Simulation summary

Within r2SCAN, CaBe2Ge2-type Pt2LaGe2 is found to have a formation energy per atom of -1.03 eV per atom. AlTa4Ge in P4/nbm, #125 was studied in PBE, where its density equals 13.33 g/cm³, its energy relative to the most stable decomposition products equals 33 meV atom⁻¹, its cohesive energy equals 6.88 eV per atom and its DOS(E_F) equals 0.62 per eV per atom. Na8K2O5 in I4/m, #87 was studied in r2SCAN, where its V/N equals 15.4 Å3/atom. RbAg2BaTe4 in I4mm was studied in r2SCAN, where its formation energy per atom equals -0.87 eV per atom. Within r2SCAN, Co2Cs3H9 in R3m, #160 is found to have a formation energy per atom of -0.22 eV per atom. Within r2SCAN, V2AcCs3O8 in P-3m1, #164 is found to have a r2SCAN electronic dielectric constant of 3.19. Within PBE, TbFe2H2 in I-4 is found to have an elastic shear modulus of 35 GPa and a Young's modulus E of 94 GPa. KFeC3N3 in R-3m, #166 was studied in r2SCAN, where its density equals 2.36 g/cm³, its energy relative to the most stable decomposition products equals 63 meV atom⁻¹ and its cohesive energy equals 5.50 eV per atom. Within PBE, LaBC3 in Pbam, #55 is found to have an energy relative to the most stable decomposition products of 57 meV atom⁻¹, a cohesive energy of 7.02 eV per atom and a DOS(E_F) of 0.23 per eV per atom. Co2Ta2HfSi3 in Cmcm, #63 was studied in PBE, where its net spin moment equals 0.00 μ_B/atom. CsPSO6 in P21, #4 was studied in r2SCAN+rVV10, where its density equals 3.36 g/cm³, its energy relative to the most stable decomposition products equals -1 meV atom⁻¹ and its cohesive energy equals 4.70 eV per atom. TcVI6 in P21/m, #11 was studied in r2SCAN+rVV10, where its formation energy per atom equals -0.49 eV per atom. La3ScSe6 in R-3c was studied in r2SCAN+rVV10, where its density equals 5.93 g/cm³, its energy relative to the most stable decomposition products equals 78 meV atom⁻¹ and its cohesive energy equals 5.51 eV per atom. Within PBE, lithium monophosphide in P21/c, #14 is found to have a calculated band gap of 0.79 eV. PdKF3 in Pm-3m, #221 was studied in r2SCAN, where its V/N equals 16.0 Å3/atom. Within r2SCAN+U+rVV10, Tl2CoI4 in P21 is found to have a net spin moment of 0.00 μ_B/atom.